According to LAK with a full core hole on r2SCAN geometries, an O atom (neighbours Zn at 1.98 Å (which has 4 O), Zn at 2.11 Å (3 O), In at 2.13 Å (6 O), In at 2.16 Å (5 O); 2.82 Å from the defect) at an O vacancy (charge 0; the missing O was bonded to 2 In and 1 Zn; nearest metals Zn at 1.7 Å, In at 1.8 Å, In at 2.3 Å, Ga at 3.2 Å and Ga at 3.2 Å) in amorphous InGaZnO$_{4}$ quenched at 270 K/ps (broadened by 1 eV, energy scale aligned to the experimental peak of ZnO) (remark: not checked against measurements; a learned potential made the glass) has an O K-edge XANES peak height (absolute cross section, peak 1 of 2) of 0.89 Mb and a maximum cross-section σ$_{max}$ of O K-edge absorption peak 2 of 2 of 0.87 Mb.